First-principles data

formula, case, functional, remark, smallest-magnitude principal value of the ⁷⁵As hyperfine tensor [MHz], arsenic-75 hyperfine tensor eigenvalue with the middle absolute value [MHz], largest-magnitude principal value of the ⁷⁵As hyperfine tensor [MHz]
ZB gallium arsenide, "Ga-site Ta (TaGa), charge +1, spin 1/2, about D2d symmetry, nucleus: As with 4 Ga at 2.44 to 2.46 Å, 6.2 Å from the atom with the most spin, mean of 8 alike", HSE, the isotropic part lacks core polarization; in a test radical the isotropic part was over 25% off the all-electron value, 5.05, 5.25, 7.06